Simulation summary

Crystal  Case  Theory  Remark  Result
a-SiO2 with 2.1 OSi(CH3)3 and 2.1 OH per nm²  one impact of a neutral 50 eV Ar atom, incident along the normal, aimed at a point 0.1 Å from the highest Si atom, on a line that passes 1.55 Å from H 1.8 Å above the top and 1.67 Å from H 1.9 Å above the top, slab at 0 K, depths below the host's highest atom, negative above it  r²SCAN molecular dynamics  the total energy wasn't well conserved; one trajectory, not a mean; a learned potential made the glass  kinetic energy of the slab (at 0.8 fs) 0.00 eV; kinetic energy of the slab (at 5 fs) 0.00 eV; kinetic energy of the slab (at 9.2 fs) 0.03 eV; kinetic energy of the slab (at 13.4 fs) 0.45 eV; kinetic energy of the slab (at 17.8 fs) 1.95 eV; kinetic energy of the slab (at 23.5 fs) 14.35 eV
Cl:Si0.5Ge0.5(100)-2×1 with one terminal Cl on each of the two atoms of every dimer  one impact of a neutral 25 eV Kr atom, incident along the normal, on a line that passes 0.53 Å from Cl 2.0 Å above the top and 1.22 Å from Ge at the top, slab at 0 K, depths below the host's highest atom, negative above it  r²SCAN molecular dynamics  one trajectory, not a mean  kinetic energy of the slab (at 61.5 fs) 15.86 eV; kinetic energy of the slab (at 82.9 fs) 12.07 eV; kinetic energy of the slab (at 187 fs) 7.50 eV; kinetic energy of the slab (at 313 fs) 6.56 eV; kinetic energy of the slab (at 397 fs) 6.05 eV; kinetic energy of the slab (at 523 fs) 5.33 eV